DFT results

r²SCAN with semicore states predicts that an O atom (bonded to 1 Ga and 2 Zn at 1.83 to 2.10 Å) in InGaZnO₄ in a low-density amorphous state at 5.53 g/cm³ (defect-free, quenched sample 8) (remark: such values missed their lab check; a learned potential made the glass; the sign means little, as η is near 1) has a C_Q (e²qQ/h) of ¹⁷O of 5.10 MHz.
transition-state theory on HSE06-D3(BJ)//r²SCAN+rVV10 gives the reaction WF6 → WF5* + F* at a full inhibitor layer of (dimethylamino)trimethylsilane (bound by SiMe3(NMe2) + H* → SiC3H9* + C2H7N; 2.8 per nm²) on OH-terminated amorphous SiO₂ (4.1 OH nm⁻²) (1.45 nm² cell, gas at 10 Pa) (remark: not checked against measurements; from a constrained structure, not a true saddle; includes a rearrangement of the surface; one patch of a glass that a learned potential made; the slab has a lower form; with estimated vibrations) a base-10 logarithm of the unimolecular rate constant from the adsorbed state in s⁻¹ at 400 °C of 2.7.
r²SCAN+rVV10//rev-vdW-DF2 gives AlH₃F_ads → AlH₃_ads + F_ads on aluminum-terminated Al₃Ta(110) (remark: this method puts whole depositions too far uphill) a reaction energy with each species adsorbed separately of 0.06 eV.
r²SCAN+rVV10 predicts that one W atom on substrate-free monolayer 1H-MoS₂ with an isolated O_S point defect in the top S sublayer (where it lands from below) (remark: this method missed its lab check; the atom pulls one of the sheet's from its place) has an out-of-plane position relative to the sheet center plane of -2.02 Å.
transition-state theory on r²SCAN+rVV10 gives the reaction Hf(NMe2)4 → Hf(NMe2)3* + NMe2* (Hf(NMe2)4 = tetrakis(dimethylamido)hafnium) at a full inhibitor layer of acetic acid (bound by AcOH → C2H3O2* + ½ H2; 7.6 per nm²) on clean (0001) surface of ruthenium (1.57 nm² cell, gas at 10 Pa) (remark: not checked against measurements; from a constrained structure, not a true saddle; the final products' energy is unknown; the inhibitors move aside, over an unknown barrier; with estimated vibrations) a log10(r_net / s⁻¹) per site at 150 °C, competing reactions neglected of -58.2, a log10(r_net / s⁻¹) per site at 250 °C, competing reactions neglected of -48.3 and a log10(r_net / s⁻¹) per site at 350 °C, competing reactions neglected of -41.6.
r²SCAN+rVV10 predicts that the reaction Hf(NMe2)* + F* + Ga(NMe2)3(g) → Hf(NMe2)2* + GaF(NMe2)2(g) at a top Hf atom (originally bonded to 6 F) on amorphous-phase HfF₄ (1.39 nm² cell) (remark: not checked against measurements; one site of one small amorphous model) has a ligand uptake energy (negative = exothermic) of 0.44 eV.
r²SCAN-D4//ωB97X-D3(BJ) gives the gas-phase dissociation GeH3(NHtBu) → GeH3 + NHtBu (remark: not checked against measurements) a 0 K bond dissociation energy of 3.03 eV.
r²SCAN with semicore states predicts that a Zn atom (bonded to 5 O at 1.97 to 2.34 Å) in amorphous mixed oxide of indium, gallium and zinc in the atomic proportions 5:1:6 (defect-free, quenched sample 1) (remark: such values missed their lab check; a learned potential made the glass) has a C_Q(⁶⁷Zn) of 16.9 MHz.
r²SCAN+rVV10//rev-vdW-DF2 gives transfer of NO from adsorbed Mo(NO) to the Mo(111) surface, leaving a Mo adatom (remark: this method puts whole depositions too far uphill) a reaction energy with each species adsorbed separately of -0.15 eV.
r2SCAN meta-GGA gives monoclinic (P21/c) Hf0.5Zr0.5O2 with Al on 6.25% of the cation sites, compensating vacancies on 1.56% of the O sites and uncompensated vacancies on 1.56% of the O sites (stress-free, one quasi-random Hf15Zr15Al2O62 cell) (remark: not checked against measurements) a mean static dielectric constant at fixed strain of 18.4, a one third of the trace of the optical dielectric tensor of 4.80, a smallest principal value of ε_r^S (static) of 15.4, a second-largest principal static permittivity at constant strain of 19.0 and an ε_max^S (static, largest principal value) of 20.8.
ωB97M-V//r²SCAN+rVV10 predicts that the reaction aniline → NHPh* + H* (by N-H scission, opening one of the surface's Si-Si bonds) on Si(100)-(2×1) with one Si–NH₂ and one Si–H per dimer and all Si–NH₂ sites along the same edge of the row (1.18 nm² cell) (remark: not checked against measurements) has a reaction energy with the products still adsorbed, referenced to the separated reactants of -0.88 eV.
HSE06 on r²SCAN geometries predicts that a Ga atom (bonded to 4 O; 3.38 Å from the defect) at an O vacancy (charge 0; the missing O was bonded to 1 In and 2 Ga; nearest metals Ga at 1.3 Å, Ga at 1.7 Å, In at 2.5 Å, Ga at 3.1 Å and Ga at 3.4 Å) in amorphous In-Ga-Zn oxide (In:Ga:Zn = 1:4:1) (remark: such values missed their lab check; a learned potential made the glass) has a ⁷¹Ga quadrupole coupling C_Q (eQV_zz/h) of 18.1 MHz.